DFT results

AuCuZn2 in Pmmn by r2SCAN+rVV10 → density of electronic states g(E) within roughly 0.4 eV on either side of the Fermi level 0.252 states/eV per atom
Fe4Mn in R-3m by DFT (PBEsol) → density of electronic states g(E) within roughly 0.2 eV on either side of the Fermi level 1.082 states/eV per atom, spin polarization near the Fermi level 47.85 %, largest atomic spin magnetic moment 2.059 μB